| compound | case | theory | remark | result |
|---|---|---|---|---|
| hydroxylated α-cristobalite SiO2(101) (single silanols, 4.9 OH/nm²) | band of the scissor of CH2 bonded to C and O (one mode per cell) at the reacting site after the step O-H* + SiMe3(OEt) → O-SiMe2(OEt)* + CH4, in-plane cell area of 1.6 nm² | GGA-PBEsol | not checked against measurements; the product may have lower forms; rough, from few k-points | total in-plane IR intensity per cell (both components added) 1.7 km/mol |
| (2×1)-reconstructed Si(100) surface with each dimer capped by one OH and one H and all OH on the same side of the row | band of the Si-O stretch of OH bonded to Si (2 modes per cell) at the reacting site before the step O-H* + MoO2Cl2 → O-MoO2Cl* + HCl, in-plane cell area of 1.2 nm² | GGA-PBEsol | not checked against measurements | integrated IR absorption intensity per cell, polarised along the surface normal 130 km/mol |
| β-Si3N4(0001) surface terminated with 6.0 NH2 and 6.0 NH per nm² | band of the antisymmetric deformation of CH3 bonded to O (4 modes per cell) at the reacting site after the step N-H* + SiPh(OMe)3 → N-SiPh(OMe)2* + MeOH, in-plane cell area of 1.5 nm² | r2SCAN+rVV10 | not checked against measurements; the product may have lower forms | integrated IR absorption intensity per cell, polarised along the surface normal 3.2 km/mol |
| amorphous InGaZnO4 surface carrying 6.9 × 10¹⁴ OH/cm² | band of the bend of NH bonded to C and Si (the lower in wavenumber of 2 such; one mode per cell) at the reacting site before the step O-H* + O-SiH2(NHtBu)* → (O)2SiH2* + tBuNH2 (earlier: SiH2(NHtBu)2 binds at O-H and loses NHtBu as tBuNH2), in-plane cell area of 1.2 nm² | r2SCAN+rVV10 | not checked against measurements; one small patch, and a learned potential made the glass | integrated IR absorption intensity per cell, polarised along the surface normal 0.0 km/mol |
| 2×1-reconstructed (100) face of germanium with one hydrogen atom chemisorbed on every dimer atom | band of the rock of CH3 bonded to C (mixed with the rock of CH2 bonded to C and N; the 2nd highest in wavenumber of 3 such; one mode per cell) at the reacting site after the step Ge-H* + Hf(NEtMe)4 → Ge-Hf(NEtMe)3* + HNEtMe, in-plane cell area of 1.3 nm² | GGA-PBEsol | not checked against measurements; the product may have lower forms | integrated IR absorption intensity per cell, polarised along the surface normal 0.1 km/mol |
| bare (111)-oriented Ir | band of the scissor of CH2 bonded to two Ir (one mode per cell) at the reacting site after the step Me* → CH2* + H* (earlier: Me is adsorbed alone), in-plane cell area of 1.0 nm² | r2SCAN+rVV10 | not checked against measurements; other bonds also changed, which the equation doesn't show; the product may have lower forms | integrated IR absorption intensity per cell, polarised along the surface normal 2.8 km/mol |